| Compound | Space group | System | Theory | Remark | Result |
|---|---|---|---|---|---|
| HfZrSSe3 | #156 | - | HSE06+D3(BJ) | - | computed maximum bandgap in the neighbourhood of the Fermi energy 0.959 eV; computed energy gap between occupied and unoccupied states 0.959 eV |
| LaYSn2Sb2O12 | P31m | - | SevenNet-0 (machine-learned potential) | - | compression modulus 111 GPa |
| CePd2Si2 | I4/mmm | (100) surface, 4.1 Å film | HSE06 | doubtful | electron work function 4.07 eV |
| YScGa | Pnma | (001) surface, 8.2 Å film | LDA | - | electron work function 3.08 eV |
| Sn3Ge2Si(0 1 0) surface | #8 | H-terminated 8.6 Å slab | PBEsol | - | E_surf with the bulk solid and H2 molecules as reference states 0.396 J/m^2 |
| La2Sb(0 0 1) surface | #62 | 10.5 Å thick layer | r2SCAN | - | average nearest-neighbor distance 3.268 angstrom; z_max − z_min of the slab's atomic positions 9.237 angstrom; minimum atomic pair distance r_min 3.163 angstrom |
| TiTaCo2Al4 | Pmm2 | Nb substituting for Ta, 1 in 4 | r2SCAN | - | substitution energy E_sub -0.23 eV |
| Zr3InCN | #164 | neutral nitrogen monovacancy, relative to the pure elements, supercell of 36 atoms | r2SCAN | - | ΔE_f 3.65 eV |
| HfNb2MoC4 | C2/m | (010) surface, 7.9 Å film | LDA | doubtful: it includes the strain energy of another functional's geometry | surface energy σ 3.39 J/m^2 |
| MgCu2SiS2Se2 | #42 | - | r2SCAN | - | atomic volume 20.2 Å³/atom |
| Fe3Al | Fm-3m | Li substituting for Al, 1 in 8 | PBEsol | - | cell length a 5.654 angstrom; mean dopant–neighbour distance over the 8 closest atoms 2.395 angstrom; atomic volume change ΔΩ/Ω_0 -0.232 % |
| ScHf5N6 | #12 | nitrogen-site sulfur (site 1 of 2), sublattice concentration 1/18 | PBEsol | - | electronic density of states near the Fermi level (within about 0.4 eV) 0.302 states/eV per atom |
| Cs2VF2Br4 | I4/mmm | - | LDA+U | - | net spin moment 0.11 Bohr magnetons per atom |
| Sn7SiC4Ge4 | #8 | - | LDA | - | electronic density of states near the Fermi level (within about 0.4 eV) 0.099 states/eV per atom |
| TiWRu3Co3 | #99 | titanium-site molybdenum, sublattice concentration 1/4 | PBEsol | - | electronic density of states near the Fermi level (within about 0.4 eV) 1.054 states/eV per atom |
| tellurium disulfide | #5 | freestanding sheet, 1-layer | rev-vdW-DF2 | doubtful: it relaxed to a cell whose proportions differ from the given one's by over 8% | cleaving energy 0.34 J/m^2 |